First-principles data

According to DD-PBE0 on HSE06 geometries, the fluorine interstitial next to a chlorine dopant on an oxygen site (F_i–Cl_O) in monoclinic ZrO2 (charge +1, spin 1/2, on the O site with 3 Zr at a mean 2.09 Å, about C1 symmetry, nucleus: Zr with 7 O at 2.04 to 2.36 Å and 1 Cl at 2.92 Å, 2.18 Å from the atom with the most spin) (remark: this charge is never the stable one; the isotropic part lacks core polarization) has a ⁹¹Zr dipolar hyperfine term T (A∥ = a_iso + 2T) of 0.46 MHz.